Computed values

1. FeCo3PdNi3 (P4mm): AM05 net magnetization 1.3 μB per atom